Calculated properties

| Crystal | Symmetry | Case | Functional | Remark | Surface energy [J/m2] |
|---|---|---|---|---|---|
| (30$\bar{3}$1)-oriented LiHg$_3$ surface | No. 194 | - | r2SCAN meta-GGA | - | 0.4 |
| (010)-oriented Tm$_4$Bi$_3$Te surface | No. 65 | - | r²SCAN+rVV10 | - | 0.7 |
| (21$\bar{3}$0)-oriented Dy$_2$Mn$_{12}$P$_7$ surface | No. 174 | - | r2SCAN meta-GGA | - | 1.6 |
| (10$\bar{1}$1)-oriented MgZn2-type TiZn$_2$ surface | - | - | r2SCAN meta-GGA | - | 1.8 |
| Tb4TeS3 | P63/mmc | (20-21) surface | r²SCAN+rVV10 | - | 1.2 |
| (101)-oriented strontium copper tellurate surface | No. 87 | - | r2SCAN meta-GGA | - | 1.0 |
| Tl2Mn3Te6 | C2/m | (130) surface | r2SCAN meta-GGA | - | 0.3 |
| SrGa2Sb2O7 | R32 | (0001) surface | r2SCAN meta-GGA | may be polar | 1.7 |
| (131)-oriented Li$_2$BaMg$_{10}$ surface | No. 69 | - | r2SCAN meta-GGA | - | 0.7 |
| (10$\bar{1}$3)-oriented GdZrB$_4$ surface | No. 191 | - | r2SCAN meta-GGA | - | 2.5 |
| (201)-oriented barium tritelluride surface | No. 113 | - | r²SCAN+rVV10 | perhaps lowered by a distortion | 0.5 |
| (10$\bar{1}$0)-oriented NaLi$_3$Sr$_2$Cd$_{12}$ surface | No. 187 | - | r2SCAN meta-GGA | - | 0.6 |
| (10$\bar{1}$1)-oriented CdAl$_{12}$O$_{19}$ surface | No. 194 | - | r²SCAN+rVV10 | perhaps lowered by a distortion | 2.5 |
| (0001)-oriented Ag$_3$Au$_2$Sn surface | No. 155 | - | r2SCAN meta-GGA | - | 0.8 |
| (1$\bar{1}$0)-oriented CsSbAsS$_4$ surface | No. 2 | - | r²SCAN+rVV10 | - | 0.3 |
| (032)-oriented Ag$_2$HgGeS$_4$ surface | No. 7 | - | r²SCAN+rVV10 | perhaps lowered by a distortion | 0.4 |
| (010)-oriented Sc$_2$BiTe surface | No. 57 | - | r2SCAN meta-GGA | - | 0.8 |
| (114)-oriented BaGe$_5$ surface | No. 74 | - | r2SCAN meta-GGA | perhaps lowered by a distortion | 0.5 |
| (100)-oriented Pt$_8$Zn surface | No. 139 | - | r2SCAN meta-GGA | - | 1.9 |
| Ni7PdSi8 | P-1 | (1-10) surface, no spin | r2SCAN meta-GGA | - | 1.8 |
| (001)-oriented Sr$_3$TaSb$_3$O surface | No. 62 | - | r²SCAN+rVV10 | - | 0.4 |
| (310)-oriented ordered Ga$_{0.25}$Al$_{0.75}$As surface | No. 215 | - | r2SCAN meta-GGA | perhaps lowered by a distortion | 1.1 |
| tetragonal CaTiO3 | I4/mcm | (310) surface | r2SCAN meta-GGA | - | 1.3 |
| MnFe4Ga | P-1 | (1-22) surface | r2SCAN meta-GGA | - | 2.0 |
| PrSmS3 | R-3 | (10-14) surface | r²SCAN+rVV10 | - | 0.8 |
| (113)-oriented tetragonal ruthenium sesquisilicide surface | - | - | r2SCAN meta-GGA | may be polar | 2.1 |
| (10$\bar{1}$1)-oriented Zn$_3$Al$_2$SeS$_5$ surface | No. 146 | - | r²SCAN+rVV10 | - | 0.8 |
| (201)-oriented Ag$_5$Al$_3$ surface | No. 12 | - | r2SCAN meta-GGA | - | 0.9 |
| (101)-oriented ZrTaSb surface | No. 62 | - | r2SCAN meta-GGA | - | 1.5 |
| Lu6Te2S | P21/c | (10-3) surface | r2SCAN meta-GGA | - | 1.0 |
| (031)-oriented Sr$_2$Au$_3$As surface | No. 44 | - | r2SCAN meta-GGA | - | 0.8 |
| (101)-oriented CuInTeS surface | No. 24 | - | r²SCAN+rVV10 | - | 0.5 |